## monoclinic Ba2CaNbO6 (C2/m, no. 12), under uniaxial strain of -3% in the [100] direction
HSE06 results
density of electronic states g(E) within roughly 0.2 eV on either side of the Fermi level: 0.641 states/eV per atom
strain-induced change in total energy: 4.561 meV atom⁻¹
tension-positive uniaxial stress: -3.950 GPa

## orthorhombic Y2Ag4Ga3Si (Amm2, no. 38)
HSEsol results
volume: 18.8 Å³/atom